First-principles data

Crystal  Symmetry  Case  Functional  Remark  Result
InGaZnO4 (indium gallium zinc oxide)  P2/m, no. 10  tungsten-vacancy pair (W_In–V_Zn), Ga and Zn ordered in rows, charge 0, spin 1/2, on the In site with 6 O at a mean 2.19 Å, about C1 symmetry, nucleus: O with 1 Ga at 1.92 Å, 2 In at 2.16 to 2.19 Å and 1 W at 2.60 Å, 2.6 Å from the atom with the most spin  DD-PBE0 on HSE06 geometries  sensitive to the k-mesh; rough, as it's sensitive to the k-mesh  ¹⁷O A_iso -17.1 MHz; ¹⁷O anisotropic HFCC A_aniso (A∥ = A_iso + 2A_aniso) -1.47 MHz
monoclinic zirconium oxide  -  chlorine-oxygen pair (Cl_O–O_i), charge -2, spin 1/2, on the O site with 3 Zr at a mean 2.09 Å, about C1 symmetry, nucleus: O with 4 Zr at 2.12 to 2.28 Å, 2.12 Å from the atom with the most spin  DD-PBE0 on HSE06 geometries  -  ¹⁷O A_iso 1.15 MHz; ¹⁷O anisotropic HFCC A_aniso (A∥ = A_iso + 2A_aniso) -6.20 MHz; ¹⁷O NQCC -0.41 MHz; N↑ − N↓ in the atom's Voronoi cell 0.065 electrons
periclase (magnesium monoxide)  -  boron-hydrogen pair (B_Mg–H_i), charge +1, spin 1/2, about Cs symmetry, nucleus: O with 1 B at 1.51 Å and 5 Mg at 2.10 to 2.38 Å, 1.51 Å from the atom with the most spin, mean of 2 alike  HSE06  this charge is never the stable one  ¹⁷O A_iso -42.1 MHz; ¹⁷O anisotropic HFCC A_aniso (A∥ = A_iso + 2A_aniso) -9.38 MHz; ¹⁷O NQCC -4.38 MHz; quadrupole asymmetry parameter 0.14; N↑ − N↓ in the atom's Voronoi cell 0.055 electrons; PAW-sphere s spin population of the atom 0.005 electrons
α-aluminium oxide  -  substitutional technetium on the aluminum site (Tc_Al), charge 0, spin 1, about C1 symmetry, nucleus: O with 3 Al at 1.83 to 1.98 Å and 1 Tc at 2.00 Å, 2.0 Å from the atom with the most spin  PBEsol on HSE06 geometries  -  ¹⁷O A_iso 0.44 MHz; ¹⁷O anisotropic HFCC A_aniso (A∥ = A_iso + 2A_aniso) 3.34 MHz; ¹⁷O NQCC 2.58 MHz; N↑ − N↓ in the atom's Voronoi cell 0.097 electrons
HfO2  Pca21  Sr on Hf's site next to a vacancy of O, charge +1, spin 1/2, on the O site with 3 Hf at a mean 2.10 Å, about C1 symmetry, nucleus: O with 3 Hf at 2.10 to 2.19 Å and 1 O at 2.19 Å, 2.19 Å from the atom with the most spin  PBEsol on HSE06 geometries  this charge is never the stable one; the electron may be partly the host's own  ¹⁷O A_iso -38.8 MHz; ¹⁷O anisotropic HFCC A_aniso (A∥ = A_iso + 2A_aniso) -64.5 MHz; ¹⁷O NQCC -5.90 MHz; N↑ − N↓ in the atom's Voronoi cell 0.415 electrons
alpha-quartz silicon(IV) oxide  P3221, no. 154  boron-potassium pair (B_Si–K_i), charge +1, spin 1/2, about C1 symmetry, nucleus: O with 2 Si at 1.60 to 1.62 Å, 2.48 Å from the atom with the most spin  HSE06  -  ¹⁷O A_iso -13.9 MHz; ¹⁷O anisotropic HFCC A_aniso (A∥ = A_iso + 2A_aniso) -11.0 MHz; ¹⁷O NQCC -4.95 MHz; quadrupole asymmetry parameter 0.09; N↑ − N↓ in the atom's Voronoi cell 0.058 electrons; PAW-sphere s spin population of the atom 0.002 electrons
C-type yttrium(III) oxide  -  hafnium-nitrogen pair (Hf_Y–N_O), charge +1, spin 1/2, on the Y site with 6 O at a mean 2.28 Å, about C1 symmetry, nucleus: O with 4 Y at 2.21 to 2.34 Å, 4.66 Å from the atom with the most spin  PBEsol on HSE06 geometries  -  ¹⁷O A_iso -4.88 MHz; ¹⁷O anisotropic HFCC A_aniso (A∥ = A_iso + 2A_aniso) -3.56 MHz; ¹⁷O NQCC -0.71 MHz; N↑ − N↓ in the atom's Voronoi cell 0.023 electrons
rutile germanium oxide  -  substitutional copper on the germanium site (Cu_Ge), charge 0, spin 3/2, about Cs symmetry, nucleus: O with 2 Ge at 1.84 to 1.86 Å and 1 Cu at 1.90 Å, 1.9 Å from the atom with the most spin  r2SCAN on HSE06 geometries  in a test radical the isotropic part was over 25% off the all-electron value  ¹⁷O A_iso -23.3 MHz; ¹⁷O anisotropic HFCC A_aniso (A∥ = A_iso + 2A_aniso) -7.85 MHz
A-lanthanum(III) oxide  -  zirconium-vacancy pair (Zr_La–V_O), charge -2, spin 3/2, on the O site with 4 La at a mean 2.39 Å, about C3v symmetry, nucleus: O with 4 La at 2.35 to 2.43 Å, 2.39 Å from the atom with the most spin, mean of 6 alike  r2SCAN on HSE06 geometries  in a test radical the isotropic part was over 25% off the all-electron value  ¹⁷O A_iso -1.14 MHz; ¹⁷O anisotropic HFCC A_aniso (A∥ = A_iso + 2A_aniso) -0.66 MHz
β-Ga2O3  C2/m  Fe on Ga's site next to Zn on Ga's site, charge -1, spin 5/2, on the Ga site with 4 O at a mean 1.84 Å and the Ga site with 6 O at a mean 2.00 Å, about C1 symmetry, nucleus: O with 2 Ga at 1.83 Å and 1 Fe at 1.97 Å, 1.97 Å from the atom with the most spin  r2SCAN on HSE06 geometries  in a test radical the isotropic part was over 25% off the all-electron value  ¹⁷O A_iso -18.1 MHz; ¹⁷O anisotropic HFCC A_aniso (A∥ = A_iso + 2A_aniso) -1.89 MHz
HfZrO4  Pc  Co on Hf's site, polar orthorhombic phase, Hf and Zr in alternate (001) planes, charge -1, spin 2, about C1 symmetry, nucleus: O with 1 Hf at 2.10 Å, 2 Zr at 2.11 to 2.23 Å and 1 Co at 2.22 Å, 2.22 Å from the atom with the most spin  HSE06  -  ¹⁷O A_iso -9.19 MHz; ¹⁷O anisotropic HFCC A_aniso (A∥ = A_iso + 2A_aniso) -3.62 MHz; ¹⁷O NQCC -1.05 MHz; quadrupole asymmetry parameter 0.68; N↑ − N↓ in the atom's Voronoi cell 0.076 electrons; PAW-sphere s spin population of the atom 0.005 electrons
bixbyite indium sesquioxide  Ia-3, no. 206  carbon-tin pair (C_O–Sn_In), charge 0, spin 1/2, on the In site with 6 O at a mean 2.18 Å, about C1 symmetry, nucleus: O with 1 Sn at 2.16 Å and 3 In at 2.16 to 2.29 Å, 2.88 Å from the atom with the most spin  r2SCAN on HSE06 geometries  in a test radical the isotropic part was over 25% off the all-electron value  ¹⁷O A_iso -27.6 MHz; ¹⁷O anisotropic HFCC A_aniso (A∥ = A_iso + 2A_aniso) -9.22 MHz
rutile titanium(IV) oxide  P42/mnm, no. 136  substitutional osmium on the titanium site (Os_Ti), charge +1, spin 3/2, about D2h symmetry, nucleus: O with 1 Os at 1.94 Å and 2 Ti at 2.00 to 2.01 Å, 1.94 Å from the atom with the most spin, mean of 4 alike  DD-PBE0 on HSE06 geometries  -  ¹⁷O A_iso -1.89 MHz; ¹⁷O anisotropic HFCC A_aniso (A∥ = A_iso + 2A_aniso) 4.16 MHz; ¹⁷O NQCC -3.31 MHz; N↑ − N↓ in the atom's Voronoi cell 0.152 electrons